Simulation summary

crystal  symmetry  system  theory  remark  result
monoclinic HfO2  P21/c, No. 14  gold at the hafnium position (Au_Hf), net spin 0 μB at charge -3 and 1 μB at charge -4  HSE06 hybrid DFT  it has rearranged away from the named sites; one charge is never the lowest (negative U); the host also self-traps holes; from an extrapolated curve; such barriers missed their lab check, and real ones can be far lower  nonradiative hole capture barrier in the Marcus approximation, charge state -4 before capture 2.06 eV
ligand-exchange pathway from MoO2Cl2 + Zn(C2H5)2 to MoO2(C2H5)Cl + Zn(C2H5)Cl in the gas phase  -  -  ωB97X-D3(BJ)  -  R_Mo–Cl (reacting bond in reactant 1) 2.24 angstrom; Mayer bond order (MBO) of the reactive Mo–Cl bond in the first reactant 1.00; Hirshfeld charge of Mo in the first reactant 0.89 e; length of the zinc–carbon bond that reacts in the second reactant 1.96 angstrom; BO_Mayer(Zn–C) of the reacting bond in reactant 2 0.97; charge on the zinc centre in the second reactant by Hirshfeld partitioning 0.48 e
Cu native-oxide surrogate, Cu2O(100) with 5.6 bridging OH per square nanometer  -  (2,4-dimethylpentadienyl)(ethylcyclopentadienyl)ruthenium adsorbed, 1.43 nm² cell  r²SCAN+rVV10  crowded by its periodic images  Δμ per cell on adsorption (positive for positive end outward) 0.47 e Å; shift in the adsorption energy due to zero-point vibrations 0.01 eV; entropy change on adsorption (harmonic approximation, 250 °C, 1 bar) -190 J/(mol K)
dehydrated surface of amorphous SiO2 with strained, exposed silicon sites and free OH groups at 1.4 nm⁻²  -  band of the antisymmetric Si-O stretch of O bonded to two Si (one mode per cell) at the reacting site after the step O-H* + SiMe3(NMe2) → O-SiMe3* + HNMe2, 1.5 nm² cell  rev-vdW-DF2  not checked against measurements; one small patch, and a learned potential made the glass; the product may have lower forms  integrated IR absorption intensity per cell, polarised along the surface normal 140 km/mol
Si(100)-(2×1), with one H on each dimer atom  -  etch step (*Ge)(*Si)(*SiH)SiF + HF(g) → (*Ge)(*Si)SiF2 + *SiH2 (HF breaking the Si-Si dimer bond; Ge in place of one of the site's Si neighbours), 1.18 nm² cell  transition-state theory on r²SCAN+rVV10  this method missed its lab check on barriers  log10(rate/s⁻¹) per free site, from the gas at 1 Torr and 25 °C -14.5; log10(rate/s⁻¹) per free site, from the gas at 1 Torr and 250 °C -6.9; log10(rate/s⁻¹) per free site, from the gas at 1 Torr and 600 °C -2.8; log10 k (k in s⁻¹) at 25 °C, starting from the adsorbed state -10.9; log10 k (k in s⁻¹) at 250 °C, starting from the adsorbed state -0.8; log10 k (k in s⁻¹) at 600 °C, starting from the adsorbed state 4.5
amorphous InGaZnO4  -  O atom (bonded to 1 In, 1 Ga and 3 Zn; 3.32 Å from the defect) at an O vacancy holding one H (charge -1; as H on metal; the missing O was bonded to 1 Ga and 3 Zn; nearest metals Zn at 1.8 Å, Zn at 1.9 Å, Zn at 2.0 Å, Ga at 3.0 Å and In at 3.3 Å)  r2SCAN meta-GGA  such values missed their lab check; a learned potential made the glass; it may ionize in a larger cell; metals trap two of the electrons, and in HSE06 such forms are almost never as stable as charge +1  ¹⁷O NMR quadrupolar coupling parameter C_Q 2.82 MHz; asymmetry parameter η of the electric field gradient tensor 0.77
N vacancy close to the interface between SiO2 and the underlying Si3N4  -  1.8 Å into the amorphous Si3N4 from interface 1, at a site bonded to 3 Si, Fermi level at the VBM of amorphous Si3N4, against N2 molecules  HSE06 hybrid DFT  one site in one model; the defect moves or rebonds away from this site; not checked against measurements  formation energy (q = +1) 1.89 eV; formation energy (q = 0) 4.36 eV
free-standing h-BN monolayer with one B vacancy and one Ir adatom, at 2% biaxial tensile strain  -  -  RPBE on r²SCAN+rVV10 geometries  the same calculation in r2SCAN+rVV10 missed its lab check  binding strength at the deepest site, measured from the isolated atom (positive if bound) 8.49 eV; energy of the transition state for crossing the sheet, with the free atom as zero -6.58 eV; ΔE_min (ref. adatom on pristine sheet) -8.13 eV; energy at the top of the pass-through path measured from the adatom state on the pristine monolayer -6.22 eV
clean Au(111)  -  ordered monolayer of the thiol C11H24S (R-SH → RS* + ½ H2, R = undecyl), 4.58 molecules per nm², 1 per cell  rev-vdW-DF2  this kind of calculation missed its lab check; without the metal adatoms that real thiolates bind; such changes were mostly too negative; without the herringbone reconstruction  work function difference (coated minus uncoated) -1.50 eV
the reactant complex of the gas-phase abstraction Ir(MeCp)(chd) + CH3 → Ir(cyclo[CH2CHCHCHCHCH])(MeCp) + CH4  -  doublet; chd: 1,3-cyclohexadiene  ωB97M-V//ωB97X-D3(BJ)  not checked against measurements  ΔH(298 K) relative to separated reactants -5.0 kJ/mol
O vacancy in a sandwich of monoclinic HfO2(001) between Ti3AlC(001) electrodes  -  8.7 Å from the electrode's outer plane at interface 1, in the monoclinic HfO2, at a site bonded to 3 Hf, 7.5×10¹³ per cm²  HSE06 hybrid DFT  one site in one model; includes a false magnetism of the electrode  charge state adopted at the electrode's Fermi energy 0.00 e; electrons donated by the defect to the electrode (Bader) -0.01; minimum Hf-Hf distance across the vacant site 3.32 angstrom
Zn in place of one Rh atom 2.3 Å below the Al/Rh-terminated RhAl(110) surface  -  -  RPBE on rescaled rev-vdW-DF2 geometries  the same calculation in rev-vdW-DF2 missed its lab check on pure metals  E_f(Zn_Rh) with respect to solid Zn and Rh 1.99 eV; ΔE_seg (this site minus the equivalent site at 4.3 Å depth) -0.56 eV
the gas-phase reaction Cu(P(CH3)3)Cp → Cu(P(CH3)3) + Cp  -  -  rev-vdW-DF2//PBE0-D3(BJ)  not checked against measurements  ΔH_rxn at 298 K 339.2 kJ/mol
regular Si atom (as a self-trapping site) near the interface of monoclinic HfO2(001) on amorphous SiO2  -  0.6 Å into the amorphous SiO2 from interface 1, at a site bonded to 4 O  TASK  one site in one model; includes a wider rearrangement of the stack; the carrier is trapped on other atoms nearby; the same calculation in HSE06 missed its lab check  effective correlation energy U_eff at charge state -1 -0.80 eV
GaN (wurtzite), Ca content 16.7% and Ti content 16.7% of cation sites  -  stress-free, one quasi-random Ga32Ca8Ti8N48 cell, single domain  r²SCAN+rVV10  this method missed its lab check  piezoelectric coefficient d33 8.0 pm/V; piezoelectric coefficient d31 -3.4 pm/V; piezoelectric coefficient d15 -4.0 pm/V; thin-film piezoelectric coefficient d33,f along c, substrate-clamped 4.81 pm/V
HCN* → CH* + N* on the Al-terminated θ-CuAl2(001) surface  -  -  optB88-vdW//rev-vdW-DF2  the same calculation in rev-vdW-DF2 missed its lab check; the surface itself rearranges  Ea from the adsorbed reactant 0.95 eV
one rhodium atom on an unsupported, defect-free monolayer of 1T-ZrS2  -  where it lands  r²SCAN+rVV10  this method missed its lab check  absolute out-of-plane displacement from the sheet mid-plane 2.02 angstrom
free-standing (100) slab of antipolar orthorhombic (Pbca) ZrO2 with 6 cation layers  -  indexed on a 10.1 × 5.3 × 5.1 Å cell, with 1 × (O replaced by 2 Cl) on each face per 27 Å² cell  PBEsol on r²SCAN+rVV10 geometries  not checked against measurements  E_surf (mean of both faces, relative to the crystal and free HCl and H2O at 0 K) 0.89 J/m^2; excess energy over the bulk monoclinic (P21/c) polymorph and free HCl and H2O molecules at 0 K 289.5 meV per cation; E_rel of the parent crystal (reference: bulk monoclinic P21/c) 41.0 meV per cation; substitution energy per O replaced with 2 Cl, relative to the clean slab, with HCl as reactant and H2O as by-product (negative if exothermic) -1.392 eV; size of the vacuum-level shift from one face to the other 0.00 eV
S replacing Si at the Σ5 (210) symmetric tilt boundary about [001] in fluorite-structured NiSi2  -  substituting on the most open Si site, one solute atom per 1.30 nm²  r2SCAN meta-GGA  not checked against measurements  solute binding energy relative to a substitutional site in bulk NiSi2, negative if bound -1.06 eV
wet-etch step in which HF in water breaks the Si-H bond of Si(OH)2F-H  -  3 further explicit waters, etchant at 1 mol/L, associative path  ωB97M-V/SMD//B3LYP-D4  this method missed its lab check; the change with temperature is unreliable  ΔG‡ at 80 °C (maximum rise in G from the reactants or any prior minimum) 81.0 kJ/mol; decadic logarithm of the Eyring–Polanyi rate per bond in s⁻¹ at 80 °C with etchant at 1 mol dm⁻³ 0.9
first intermediate in the aqueous cleavage of the Si-N bond of Si(SiH3)(NH2)2-NHSiH3 (a cluster model of silicon-rich nitride) by acid hydrolysis with H3O⁺  -  3 further explicit waters, etchant at 1 mol/L, associative path; at this point: adduct  B3LYP-D4/C-PCM  -  Si–N distance to the leaving group 1.733 angstrom; Si-O bond length (entering group) 1.917 angstrom; new bond–leaving group bond angle 90 deg
Li + Na system (two neutral atoms in free space)  -  lowest electronic state found, relative to the separate atoms  scalar-relativistic PBE0  not checked against measurements  interatomic potential at 2 Å 0.216 eV; interatomic potential at 2.2 Å -0.224 eV; interatomic potential at 2.4 Å -0.506 eV
N_O in amorphous In-Ga-Zn-O (In:Ga:Zn = 3:1:2)  -  at an O site originally bonded to Zn at 1.93 Å, In at 2.17 Å, Zn at 2.22 Å, In at 2.26 Å  DD-PBE0  a learned potential made the glass; not checked against measurements, and a related check on crystals missed; one site in one model  transition level ε(+/−) measured down from the CBM 0.78 eV; transition level ε(+/−) measured from the VBM 2.02 eV
Ni2Al3  P-3m1, No. 164  C_i migration, in the fastest direction, within the (001) plane  r²SCAN+rVV10 + harmonic transition-state theory on rescaled r²SCAN geometries and vibrations  not checked against measurements  base-10 logarithm of the diffusivity D (m²/s) at 100 °C -13.2; base-10 logarithm of the diffusivity D (m²/s) at 400 °C -10.2; base-10 logarithm of the diffusivity D (m²/s) at 800 °C -8.7; effective activation energy of diffusivity, −kB d(ln D)/d(1/T), at 400 °C 0.51 eV; log₁₀[D₀/(m² s⁻¹)] at 400 °C -6.4